Simulation summary

## tetragonal YCu<sub>2</sub>Ge<sub>2</sub> (space group I4/mmm), r2SCAN structure
HSE06 + Boltzmann transport with a constant mean free path results
remark: the same calculation in r2SCAN missed its lab check
ordinary Hall coefficient R<sub>0</sub> at 295 K in a weak field parallel to a (negative for electron-like carriers): 3.91 ×10⁻¹⁰ m³/C
low-field ordinary R<sub>H</sub> (295 K, H ∥ c): 0.915 ×10⁻¹⁰ m³/C
low-field ordinary Hall constant at 295 K, averaged over field directions (positive if hole-like): 2.91 ×10⁻¹⁰ m³/C

## cubic CsHgCl<sub>3</sub> (space group Pm-3m), r2SCAN structure
r2SCAN + spin-orbit coupling + Boltzmann transport with a constant relaxation time results
remark: the same calculation in r2SCAN missed its lab check on Hall coefficients for a constant mean free path; without dispersion, so weakly bound layers or chains may lie too far apart; its Fermi surface is small, so slight doping could change this greatly; it has a gap, or nearly one, in some functional, so may be no metal; may not be converged
weak-field ordinary Hall coefficient at 295 K: -954 ×10⁻¹⁰ m³/C

## orthorhombic ScRhSi<sub>2</sub> (space group Pnma), r2SCAN structure, axes b < a < c
HSE06 + Boltzmann transport with a constant mean free path results
remark: the same calculation in r2SCAN missed its lab check; may not be converged; so anisotropic that a polycrystal's value can lie far from the mean
ordinary Hall coefficient R<sub>0</sub> at 295 K in a weak field parallel to a (negative for electron-like carriers): -10.7 ×10⁻¹⁰ m³/C
ordinary Hall coefficient for B ∥ b and ω<sub>cτ</sub> ≪ 1 at 295 K (R<sub>H</sub> < 0 for electrons): -4.32 ×10⁻¹⁰ m³/C
low-field ordinary R<sub>H</sub> (295 K, H ∥ c): 15.6 ×10⁻¹⁰ m³/C
low-field ordinary Hall constant at 295 K, averaged over field directions (positive if hole-like): 0.172 ×10⁻¹⁰ m³/C

## IrGe4 (space group P3121), r2SCAN structure
HSE06 + Boltzmann transport with a constant mean free path results
remark: the same calculation in r2SCAN missed its lab check; so anisotropic that a polycrystal's value can lie far from the mean
ordinary Hall coefficient R<sub>0</sub> at 295 K in a weak field parallel to a (negative for electron-like carriers): 6.89 ×10⁻¹⁰ m³/C
low-field ordinary R<sub>H</sub> (295 K, H ∥ c): 46.1 ×10⁻¹⁰ m³/C
low-field ordinary Hall constant at 295 K, averaged over field directions (positive if hole-like): 19.9 ×10⁻¹⁰ m³/C

## tetragonal YRe<sub>4</sub>Si<sub>2</sub> (space group P4<sub>2</sub>/mnm), r2SCAN structure
r2SCAN + spin-orbit coupling + Boltzmann transport with a constant mean free path results
remark: the same calculation in r2SCAN missed its lab check; so anisotropic that a polycrystal's value can lie far from the mean
ordinary Hall coefficient R<sub>0</sub> at 295 K in a weak field parallel to a (negative for electron-like carriers): 1.11 ×10⁻¹⁰ m³/C
low-field ordinary R<sub>H</sub> (295 K, H ∥ c): 0.296 ×10⁻¹⁰ m³/C
low-field ordinary Hall constant at 295 K, averaged over field directions (positive if hole-like): 0.839 ×10⁻¹⁰ m³/C

## orthorhombic V<sub>3</sub>B<sub>4</sub> (space group Immm), r2SCAN structure, axes a < b < c
PBEsol + Boltzmann transport with a constant relaxation time results
remark: the same calculation in r2SCAN missed its lab check on Hall coefficients for a constant mean free path
ordinary Hall coefficient R<sub>0</sub> at 295 K in a weak field parallel to a (negative for electron-like carriers): -3.49 ×10⁻¹⁰ m³/C
ordinary Hall coefficient for B ∥ b and ω<sub>cτ</sub> ≪ 1 at 295 K (R<sub>H</sub> < 0 for electrons): -1.05 ×10⁻¹⁰ m³/C
low-field ordinary R<sub>H</sub> (295 K, H ∥ c): -1.41 ×10⁻¹⁰ m³/C
low-field ordinary Hall constant at 295 K, averaged over field directions (positive if hole-like): -1.98 ×10⁻¹⁰ m³/C

## hexagonal Pt<sub>2</sub>B (space group P6<sub>3</sub>/mmc), r2SCAN structure
LAK + Boltzmann transport with a constant mean free path results
remark: the same calculation in r2SCAN missed its lab check; the lattice has imaginary phonons at 295 K in one or more functionals
ordinary Hall coefficient R<sub>0</sub> at 295 K in a weak field parallel to a (negative for electron-like carriers): 1.27 ×10⁻¹⁰ m³/C
low-field ordinary R<sub>H</sub> (295 K, H ∥ c): 1.16 ×10⁻¹⁰ m³/C
low-field ordinary Hall constant at 295 K, averaged over field directions (positive if hole-like): 1.23 ×10⁻¹⁰ m³/C

## tetragonal tetraberyllium boride (Be<sub>4</sub>B) (space group P4/nmm), r2SCAN structure
PBEsol + Boltzmann transport with a constant relaxation time results
remark: the same calculation in r2SCAN missed its lab check on Hall coefficients for a constant mean free path; so anisotropic that a polycrystal's value can lie far from the mean
ordinary Hall coefficient R<sub>0</sub> at 295 K in a weak field parallel to a (negative for electron-like carriers): 0.592 ×10⁻¹⁰ m³/C
low-field ordinary R<sub>H</sub> (295 K, H ∥ c): -1.07 ×10⁻¹⁰ m³/C
low-field ordinary Hall constant at 295 K, averaged over field directions (positive if hole-like): 0.039 ×10⁻¹⁰ m³/C

## tetragonal Ta<sub>5</sub>As<sub>4</sub> (space group I4/m), r2SCAN structure
PBEsol + Boltzmann transport with a constant mean free path results
remark: the same calculation in r2SCAN missed its lab check; so anisotropic that a polycrystal's value can lie far from the mean
ordinary Hall coefficient R<sub>0</sub> at 295 K in a weak field parallel to a (negative for electron-like carriers): 5.30 ×10⁻¹⁰ m³/C
low-field ordinary R<sub>H</sub> (295 K, H ∥ c): -25.1 ×10⁻¹⁰ m³/C
low-field ordinary Hall constant at 295 K, averaged over field directions (positive if hole-like): -4.83 ×10⁻¹⁰ m³/C

## orthorhombic SrNiGe<sub>2</sub> (space group Cmcm), r2SCAN structure, axes c < a < b
HSE06 + Boltzmann transport with a constant mean free path results
remark: the same calculation in r2SCAN missed its lab check; a component's sign depends on the scattering that is assumed; so anisotropic that a polycrystal's value can lie far from the mean
ordinary Hall coefficient R<sub>0</sub> at 295 K in a weak field parallel to a (negative for electron-like carriers): 3.19 ×10⁻¹⁰ m³/C
ordinary Hall coefficient for B ∥ b and ω<sub>cτ</sub> ≪ 1 at 295 K (R<sub>H</sub> < 0 for electrons): -0.351 ×10⁻¹⁰ m³/C
low-field ordinary R<sub>H</sub> (295 K, H ∥ c): 0.673 ×10⁻¹⁰ m³/C
low-field ordinary Hall constant at 295 K, averaged over field directions (positive if hole-like): 1.17 ×10⁻¹⁰ m³/C

## cubic HgTl (space group Pm-3m), r2SCAN structure
PBEsol + Boltzmann transport with a constant mean free path results
remark: the same calculation in r2SCAN missed its lab check
weak-field ordinary Hall coefficient at 295 K: -2.73 ×10⁻¹⁰ m³/C

## LuRh3C (space group Pm-3m), r2SCAN structure
LAK + Boltzmann transport with a constant mean free path results
remark: the same calculation in r2SCAN missed its lab check; the mean Hall coefficient's sign depends on the scattering that is assumed
weak-field ordinary Hall coefficient at 295 K: -15.2 ×10⁻¹⁰ m³/C

## La5Ru2 (space group C2/c), r2SCAN structure, axes b < c < a
r2SCAN + spin-orbit coupling + Boltzmann transport with a constant relaxation time results
remark: the same calculation in r2SCAN missed its lab check on Hall coefficients for a constant mean free path
low-field ordinary Hall constant at 295 K, averaged over field directions (positive if hole-like): -0.538 ×10⁻¹⁰ m³/C

## tetragonal YRh<sub>4</sub>B<sub>4</sub> (space group P4<sub>2</sub>/nmc), r2SCAN structure
HSE06 + Boltzmann transport with a constant relaxation time results
remark: the same calculation in r2SCAN missed its lab check on Hall coefficients for a constant mean free path
ordinary Hall coefficient R<sub>0</sub> at 295 K in a weak field parallel to a (negative for electron-like carriers): -1.17 ×10⁻¹⁰ m³/C
low-field ordinary R<sub>H</sub> (295 K, H ∥ c): -3.41 ×10⁻¹⁰ m³/C
low-field ordinary Hall constant at 295 K, averaged over field directions (positive if hole-like): -1.92 ×10⁻¹⁰ m³/C

## hexagonal Hf<sub>4</sub>Al<sub>3</sub> (space group P6/mmm)
r2SCAN + Boltzmann transport with electron-phonon scattering results
remark: this method missed its lab check on Hall coefficients for a constant mean free path; so anisotropic that a polycrystal's value can lie far from the mean
ordinary Hall coefficient R<sub>0</sub> at 295 K in a weak field parallel to a (negative for electron-like carriers): 3.08 ×10⁻¹⁰ m³/C
low-field ordinary R<sub>H</sub> (295 K, H ∥ c): -12.9 ×10⁻¹⁰ m³/C
low-field ordinary Hall constant at 295 K, averaged over field directions (positive if hole-like): -2.24 ×10⁻¹⁰ m³/C
295 K Hall mobility calculated from directional means (phonon scattering only): 11 cm²/Vs

## Cr3Si-type Mo<sub>3</sub>Pt, r2SCAN structure
HSE06 + Boltzmann transport with a constant relaxation time results
remark: the same calculation in r2SCAN missed its lab check on Hall coefficients for a constant mean free path; the lattice has imaginary phonons at 295 K in one or more functionals
weak-field ordinary Hall coefficient at 295 K: -1.80 ×10⁻¹⁰ m³/C